Simulation summary

Within MACE-MPA-0 (machine-learned potential), LiTiRhSn [F-43m] (on the lattice of LiZrRhSn) is found to have a bulk elastic modulus of 85 GPa.